Relaxed structures from a DFT study of B on Si's site at the Si core of the 30° Shockley partial in SiC (F-43m)

They can include metastable forms and reference structures, such as a clean host or a free molecule. Learned potentials proposed many of the starting structures, and made any amorphous part.

The defect in the dipole's cell (BC288Si287, charge +1), relaxed in r2SCAN:
576
Lattice="16.4965 -15.1155 0.7512 15.6266 15.1155 -0.6638 0 0 12.3218" pbc="T T T"
C 9.606 7.23 -0.273
Si 20.341 5.35 -0.163
C 20.323 7.225 -0.171
Si 11.401 7.856 -0.191
Si 22.095 7.853 -0.226
C 11.418 9.755 -0.174
Si 13.273 2.826 -0.089
Si 18.62 2.833 -0.071
C 13.223 4.712 -0.141
C 18.575 4.714 -0.119
Si 15.003 5.339 -0.12
C 14.985 7.226 -0.134
Si 16.765 7.851 -0.129
C 16.769 9.737 -0.108
Si 13.215 10.373 -0.114
Si 18.547 10.362 -0.126
C 18.565 12.246 -0.076
Si 11.669 0.3 0.043
Si 16.95 0.314 0.044
C 16.859 2.198 -0.048
C 13.256 12.267 -0.046
Si 15.059 12.899 -0.025
C 9.976 -0.364 0.115
C 15.187 -0.318 0.057
Si 9.99 -2.253 0.228
Si 20.658 -2.185 0.193
C 22.522 -5.331 0.319
C 24.318 -2.759 0.332
Si 8.255 -4.818 0.364
Si 24.312 -4.682 0.388
C 8.274 -2.997 0.359
C 6.465 -5.398 0.452
Si 4.704 -2.236 0.544
Si 26.119 -2.142 0.627
C 4.731 -0.339 0.655
Si 3.043 0.317 0.739
C 31.662 -0.32 0.839
C 26.16 -0.219 0.895
Si 29.907 0.322 0.885
C 3.233 2.209 0.91
Si 5.057 2.819 0.972
Si 26.521 2.872 1.116
C 5.097 4.713 1.057
B 24.772 0.554 1.224
C 26.541 4.746 1.161
Si 6.903 5.317 1.189
Si 8.707 7.871 1.241
C 7.367 -0.504 1.258
C 8.785 2.144 1.317
C 24.784 2.163 1.259
C 10.524 4.702 1.329
Si 23.002 5.372 1.288
C 22.99 7.24 1.297
Si 10.566 2.809 1.385
Si 21.269 2.855 1.408
C 15.904 4.712 1.429
C 21.239 4.73 1.37
Si 12.312 5.335 1.381
Si 17.677 5.341 1.419
C 12.302 7.229 1.362
C 17.657 7.224 1.407
Si 14.09 7.853 1.402
Si 19.431 7.851 1.379
C 14.102 9.744 1.426
C 19.43 9.73 1.396
Si 15.889 10.37 1.442
C 14.183 2.196 1.476
C 19.523 2.206 1.475
Si 15.952 2.827 1.478
C 15.927 12.26 1.501
Si 17.716 12.894 1.491
C 12.529 -0.325 1.621
C 17.871 -0.315 1.597
C 23.368 -0.201 1.586
Si 9.001 0.267 1.57
Si 14.285 0.311 1.587
Si 19.629 0.324 1.571
C 14.396 -12.899 1.684
Si 16.184 -12.27 1.665
C 16.231 -10.379 1.727
Si 18.02 -9.752 1.74
Si 16.226 -4.717 1.739
C 16.184 -2.831 1.692
Si 12.613 -2.21 1.707
Si 17.956 -2.201 1.691
Si 12.69 -9.742 1.772
C 12.69 -7.861 1.793
C 18.036 -7.859 1.764
Si 14.467 -7.231 1.763
Si 19.826 -7.232 1.801
C 14.45 -5.347 1.752
C 19.825 -5.333 1.784
Si 10.89 -4.736 1.814
Si 21.616 -4.696 1.832
C 10.858 -2.854 1.78
C 21.603 -2.787 1.773
Si 7.358 -2.305 1.839
Si 23.401 -2.121 1.808
C 23.414 -7.886 1.92
Si 9.139 -7.252 1.893
C 9.127 -5.384 1.907
C 25.215 -5.328 1.964
Si 5.576 -4.766 2.006
C 5.589 -2.895 2.034
Si 27.016 -4.717 2.099
Si 5.794 0.272 2.111
C 27.044 -2.809 2.165
Si 28.863 -2.208 2.247
C 2.179 -0.326 2.272
Si 0.432 0.316 2.317
C 28.957 -0.309 2.391
Si 27.212 0.365 2.44
C 5.987 2.152 2.502
C 27.372 2.238 2.637
Si 25.666 5.375 2.721
Si 7.816 2.742 2.78
Si 23.89 2.881 2.788
C 7.812 4.663 2.766
C 23.897 4.744 2.804
Si 9.606 5.319 2.841
C 9.606 7.229 2.807
Si 22.096 7.862 2.849
C 13.219 4.708 2.939
Si 20.341 5.352 2.916
C 14.986 7.225 2.946
C 20.324 7.23 2.908
Si 11.4 7.858 2.887
C 11.413 9.761 2.902
Si 22.286 0.374 3.042
C 11.484 2.183 2.968
C 16.86 2.199 3.03
C 22.159 2.236 2.955
Si 13.266 2.82 2.994
Si 18.618 2.834 3.006
C 18.575 4.716 2.959
Si 15.001 5.337 2.96
Si 16.767 7.853 2.951
C 16.775 9.741 2.972
Si 13.211 10.375 2.964
Si 18.557 10.367 2.954
C 13.247 12.271 3.029
C 18.597 12.258 3.002
C 15.201 -0.32 3.132
C 20.55 -0.304 3.131
Si 11.587 0.302 3.135
Si 16.954 0.314 3.116
Si 15.049 12.898 3.053
C 17.055 -12.904 3.195
Si 13.529 -12.259 3.242
Si 18.854 -12.275 3.208
C 13.516 -2.84 3.246
Si 15.278 -2.205 3.218
C 9.792 -0.345 3.215
C 13.565 -10.374 3.298
C 18.904 -10.384 3.281
Si 20.701 -9.764 3.337
Si 15.348 -9.746 3.276
C 15.357 -7.859 3.299
Si 11.804 -7.238 3.345
Si 17.139 -7.232 3.301
C 11.788 -5.361 3.339
C 17.128 -5.343 3.288
Si 13.555 -4.723 3.293
Si 18.91 -4.716 3.307
C 18.874 -2.825 3.254
Si 9.946 -2.221 3.312
Si 20.652 -2.191 3.271
C 10.033 -7.877 3.405
C 20.721 -7.865 3.355
Si 22.515 -7.243 3.432
C 22.522 -5.331 3.402
Si 8.219 -4.738 3.45
C 8.18 -2.821 3.45
C 24.328 -2.762 3.428
C 6.457 -5.38 3.531
Si 24.314 -4.691 3.471
Si 4.766 -2.245 3.62
Si 26.15 -2.199 3.708
C 4.942 -0.351 3.711
Si 3.141 0.302 3.801
C 31.629 -0.32 3.913
C 26.303 -0.297 3.966
Si 29.879 0.325 3.958
C 3.257 2.197 3.983
Si 5.071 2.807 4.045
C 5.103 4.707 4.129
Si 26.544 2.906 4.207
C 26.545 4.765 4.247
Si 24.749 0.514 4.336
C 24.77 2.306 4.347
Si 6.905 5.315 4.266
Si 8.707 7.868 4.322
C 8.751 2.125 4.416
C 10.517 4.692 4.412
C 21.235 4.729 4.448
Si 22.997 5.374 4.362
C 12.299 7.226 4.441
C 22.988 7.241 4.366
Si 10.552 2.795 4.473
Si 21.258 2.854 4.495
C 15.905 4.711 4.509
Si 12.309 5.331 4.462
Si 17.677 5.34 4.499
C 17.657 7.223 4.487
Si 19.431 7.849 4.459
Si 14.089 7.852 4.482
C 14.101 9.745 4.503
C 19.427 9.727 4.48
Si 15.89 10.37 4.52
Si 14.288 0.309 4.648
Si 19.606 0.323 4.648
C 14.185 2.195 4.553
C 19.514 2.205 4.553
Si 15.954 2.826 4.557
C 15.928 12.261 4.573
Si 17.718 12.895 4.562
Si 16.177 -12.269 4.745
C 12.536 -0.328 4.668
C 17.855 -0.318 4.67
C 23.184 -0.288 4.673
C 14.386 -12.899 4.763
C 16.226 -10.38 4.807
Si 18.015 -9.752 4.82
C 18.032 -7.861 4.845
Si 14.468 -7.229 4.845
C 14.449 -5.346 4.835
Si 16.224 -4.718 4.821
C 10.858 -2.859 4.834
C 16.179 -2.833 4.773
Si 12.613 -2.213 4.773
Si 17.948 -2.203 4.77
Si 8.93 0.26 4.822
Si 12.695 -9.733 4.856
C 12.692 -7.856 4.877
Si 19.821 -7.238 4.882
C 19.816 -5.343 4.865
Si 10.891 -4.739 4.88
Si 21.603 -4.714 4.915
C 21.576 -2.814 4.856
Si 23.361 -2.179 4.901
C 23.415 -7.888 4.998
Si 9.138 -7.254 4.952
C 9.127 -5.388 4.951
C 25.216 -5.333 5.047
Si 5.573 -4.772 5.097
C 5.576 -2.905 5.146
Si 7.336 -2.299 5.1
Si 27.018 -4.725 5.187
C 27.048 -2.819 5.26
Si 28.867 -2.213 5.333
C 2.19 -0.324 5.313
Si 0.437 0.316 5.37
Si 5.718 0.289 5.364
C 28.974 -0.314 5.486
Si 27.243 0.358 5.586
C 5.954 2.176 5.601
C 7.339 -0.492 5.679
C 27.37 2.238 5.721
C 7.806 4.67 5.848
Si 25.658 5.392 5.809
Si 7.796 2.757 5.87
Si 23.869 2.922 5.914
C 23.881 4.778 5.887
Si 9.604 5.32 5.923
C 9.606 7.228 5.889
Si 22.094 7.853 5.928
C 11.501 2.185 6.047
C 22.149 2.225 6.03
C 13.223 4.712 6.019
C 18.575 4.713 6.04
Si 15.003 5.338 6.041
Si 20.34 5.349 5.998
C 14.985 7.226 6.027
C 20.323 7.224 5.988
Si 11.401 7.855 5.968
Si 16.766 7.851 6.032
C 11.418 9.754 5.984
Si 13.216 10.372 6.045
Si 18.547 10.362 6.035
C 16.857 2.196 6.112
Si 13.274 2.825 6.072
Si 18.616 2.831 6.09
C 16.769 9.738 6.053
C 18.565 12.247 6.084
C 13.259 12.267 6.109
Si 15.061 12.898 6.132
C 15.183 -0.32 6.214
C 20.492 -0.309 6.204
Si 11.67 0.299 6.204
Si 16.944 0.311 6.198
Si 22.22 0.347 6.159
C 17.057 -12.905 6.267
Si 13.53 -12.259 6.327
Si 18.858 -12.277 6.282
C 13.505 -2.836 6.327
C 18.859 -2.833 6.334
Si 15.27 -2.205 6.299
C 9.976 -0.364 6.276
C 13.566 -10.374 6.38
C 18.905 -10.386 6.355
Si 20.702 -9.771 6.414
Si 15.348 -9.747 6.358
C 15.356 -7.861 6.38
C 20.721 -7.871 6.434
Si 11.8 -7.229 6.428
Si 17.137 -7.235 6.382
C 11.779 -5.351 6.42
C 17.123 -5.347 6.369
Si 13.55 -4.719 6.374
Si 18.903 -4.722 6.388
Si 9.99 -2.253 6.389
Si 20.629 -2.196 6.353
C 10.024 -7.854 6.487
Si 22.515 -7.248 6.513
C 22.519 -5.338 6.483
Si 8.255 -4.817 6.524
C 8.274 -2.997 6.518
C 24.318 -2.768 6.506
C 6.466 -5.398 6.609
Si 24.313 -4.695 6.554
Si 4.704 -2.237 6.704
Si 26.143 -2.18 6.802
C 4.73 -0.34 6.814
Si 3.042 0.317 6.898
C 31.666 -0.321 6.989
Si 29.916 0.322 7.04
C 26.285 -0.281 7.081
C 3.233 2.208 7.07
Si 5.056 2.818 7.133
C 5.096 4.711 7.218
Si 26.521 2.904 7.294
C 26.545 4.769 7.325
C 7.367 -0.504 7.419
C 24.747 2.351 7.416
Si 6.903 5.315 7.351
Si 8.707 7.868 7.403
C 8.785 2.144 7.478
Si 10.566 2.808 7.546
C 10.525 4.701 7.49
C 21.237 4.729 7.531
Si 12.313 5.335 7.542
Si 22.993 5.39 7.452
C 12.302 7.229 7.523
C 22.986 7.253 7.454
Si 19.433 7.85 7.54
C 14.184 2.196 7.638
C 19.516 2.204 7.638
Si 15.954 2.826 7.64
Si 21.264 2.851 7.58
C 15.905 4.711 7.59
Si 17.678 5.34 7.581
C 17.658 7.223 7.568
Si 14.09 7.853 7.563
C 14.101 9.745 7.586
C 19.43 9.73 7.557
Si 15.889 10.37 7.603
C 23.083 -0.313 7.679
Si 9.001 0.267 7.731
Si 14.287 0.31 7.749
Si 19.595 0.32 7.734
C 15.926 12.261 7.662
Si 17.716 12.894 7.652
C 14.395 -12.901 7.842
Si 16.184 -12.271 7.825
C 12.531 -0.325 7.782
C 17.848 -0.32 7.756
Si 24.717 0.533 7.753
C 16.229 -10.382 7.887
Si 18.018 -9.756 7.901
Si 12.693 -9.732 7.936
C 18.031 -7.865 7.925
Si 14.467 -7.229 7.924
C 14.448 -5.347 7.913
C 19.811 -5.349 7.944
Si 16.222 -4.719 7.901
C 10.858 -2.853 7.941
C 16.176 -2.834 7.852
C 21.557 -2.826 7.933
Si 12.614 -2.209 7.868
Si 17.943 -2.205 7.852
C 12.692 -7.855 7.955
Si 19.819 -7.242 7.962
Si 10.89 -4.734 7.975
Si 21.596 -4.718 7.995
Si 7.359 -2.306 7.999
Si 23.331 -2.168 7.961
C 23.414 -7.888 8.081
Si 9.138 -7.246 8.055
C 9.127 -5.38 8.067
C 25.218 -5.333 8.127
Si 5.577 -4.768 8.166
C 5.589 -2.896 8.194
Si 27.022 -4.727 8.266
C 27.06 -2.829 8.334
Si 5.793 0.271 8.272
Si 28.879 -2.215 8.411
C 2.179 -0.327 8.431
Si 0.432 0.316 8.478
C 29.02 -0.319 8.558
Si 27.295 0.333 8.646
C 5.986 2.151 8.664
C 27.376 2.229 8.794
Si 7.816 2.742 8.941
C 7.812 4.662 8.928
Si 25.663 5.391 8.89
Si 23.89 2.952 8.994
C 23.88 4.799 8.977
Si 9.606 5.318 9.003
C 9.607 7.228 8.97
Si 22.097 7.863 9.014
C 11.485 2.183 9.13
C 22.167 2.225 9.115
C 13.22 4.709 9.1
C 18.578 4.715 9.123
Si 15.002 5.337 9.122
Si 20.344 5.352 9.081
C 14.986 7.226 9.107
C 20.326 7.23 9.07
Si 11.401 7.856 9.051
Si 16.768 7.853 9.112
C 16.775 9.742 9.133
C 11.415 9.757 9.069
Si 13.212 10.374 9.129
Si 18.557 10.367 9.115
Si 22.225 0.334 9.233
C 16.862 2.198 9.195
Si 13.267 2.82 9.155
Si 18.621 2.832 9.173
C 13.252 12.268 9.197
C 18.596 12.258 9.164
Si 15.052 12.898 9.218
C 15.202 -0.32 9.298
C 20.494 -0.312 9.299
Si 11.588 0.302 9.296
Si 16.956 0.313 9.286
C 17.055 -12.904 9.354
Si 13.53 -12.261 9.404
Si 18.854 -12.276 9.369
C 18.904 -10.385 9.441
Si 15.349 -9.747 9.437
C 17.123 -5.346 9.45
C 13.517 -2.839 9.408
C 18.858 -2.833 9.416
Si 15.278 -2.205 9.382
Si 20.63 -2.199 9.436
C 9.793 -0.344 9.377
C 13.568 -10.374 9.458
Si 20.701 -9.765 9.498
C 15.356 -7.86 9.46
C 20.721 -7.867 9.516
Si 11.805 -7.232 9.508
Si 17.137 -7.234 9.462
C 11.789 -5.356 9.5
Si 13.556 -4.721 9.454
Si 18.903 -4.721 9.468
Si 9.946 -2.22 9.474
C 10.034 -7.864 9.568
Si 22.516 -7.243 9.593
C 22.522 -5.332 9.561
Si 8.22 -4.737 9.612
Si 24.316 -4.682 9.63
C 8.181 -2.82 9.611
C 24.329 -2.749 9.574
C 6.458 -5.379 9.694
Si 4.766 -2.246 9.781
Si 26.176 -2.186 9.878
C 4.941 -0.352 9.872
Si 3.139 0.302 9.963
C 31.643 -0.322 10.083
Si 29.897 0.321 10.137
Si 24.78 0.527 10.127
C 3.257 2.197 10.144
C 26.418 -0.315 10.179
Si 5.071 2.808 10.206
C 5.103 4.707 10.291
Si 26.543 2.909 10.372
C 26.554 4.773 10.405
Si 6.905 5.316 10.427
C 24.789 2.339 10.503
Si 23 5.38 10.542
C 22.989 7.247 10.54
Si 8.706 7.872 10.482
C 8.751 2.125 10.577
Si 10.552 2.795 10.634
C 10.517 4.692 10.573
C 21.239 4.729 10.614
Si 12.309 5.33 10.623
C 12.3 7.225 10.604
C 17.657 7.223 10.648
Si 19.431 7.85 10.621
Si 14.09 7.852 10.644
C 19.427 9.728 10.642
C 14.186 2.196 10.715
C 19.524 2.206 10.721
Si 15.955 2.826 10.72
Si 21.274 2.851 10.658
C 15.905 4.711 10.67
Si 17.678 5.34 10.661
C 14.102 9.744 10.666
Si 15.89 10.37 10.682
C 15.928 12.261 10.738
Si 17.718 12.895 10.725
C 12.538 -0.327 10.831
C 17.864 -0.316 10.85
C 23.215 -0.269 10.787
Si 14.29 0.31 10.812
Si 19.621 0.323 10.829
C 14.392 -12.9 10.924
Si 16.18 -12.269 10.906
C 16.182 -2.831 10.937
Si 12.614 -2.212 10.936
Si 17.952 -2.202 10.937
C 16.228 -10.379 10.968
Si 18.017 -9.751 10.981
Si 12.698 -9.729 11.016
C 12.695 -7.852 11.037
C 18.033 -7.86 11.005
Si 14.47 -7.227 11.006
Si 19.822 -7.236 11.043
C 14.451 -5.344 10.996
C 19.818 -5.341 11.024
Si 10.891 -4.737 11.042
Si 16.225 -4.717 10.983
C 10.859 -2.858 10.996
C 21.579 -2.809 11.009
Si 23.365 -2.145 11.041
Si 8.93 0.26 10.983
Si 9.139 -7.25 11.117
C 9.128 -5.385 11.114
Si 21.606 -4.707 11.073
C 23.415 -7.887 11.16
C 25.216 -5.328 11.206
Si 5.574 -4.772 11.26
C 5.576 -2.905 11.308
Si 7.337 -2.299 11.261
Si 27.018 -4.721 11.353
C 27.051 -2.822 11.432
Si 28.868 -2.208 11.502
C 2.192 -0.324 11.479
Si 0.439 0.316 11.538
Si 5.718 0.288 11.526
C 28.986 -0.312 11.669
Si 27.237 0.351 11.744
C 7.339 -0.492 11.841
C 5.954 2.176 11.762
C 27.386 2.235 11.875
Si 7.796 2.757 12.032
C 7.806 4.671 12.009
Si 25.664 5.386 11.968
Si 23.917 2.879 12.071
C 23.897 4.752 12.064
Si 9.604 5.321 12.083
C 11.501 2.185 12.208
C 22.177 2.236 12.195
Si 22.333 0.373 12.319
C 17.058 -12.904 12.43
Si 18.858 -12.276 12.444
C 20.573 -0.298 12.388
Si 13.533 -12.26 12.486
C 13.57 -10.374 12.539
C 18.906 -10.384 12.517
Si 15.35 -9.745 12.519
C 15.359 -7.858 12.541
Si 17.141 -7.231 12.543
C 17.13 -5.342 12.531
Si 13.551 -4.719 12.535
Si 18.912 -4.713 12.548
C 13.507 -2.835 12.489
C 18.878 -2.823 12.497
Si 15.273 -2.203 12.462
Si 20.703 -9.768 12.575
C 10.027 -7.858 12.649
C 20.723 -7.867 12.595
Si 11.801 -7.231 12.588
C 11.78 -5.351 12.582
Si 22.516 -7.242 12.673
